First-principles data

[PBEsol] cubic CeB6 (cerium hexaboride) in Pm-3m, (1 1 1) facet, slab thickness = 7.1 Å: total magnetic moment per atom = 0.07 μB/atom
[PBE] Co in Fm-3m, (111) surface, 6.1 Å film: total magnetic moment per atom = 1.73 μB/atom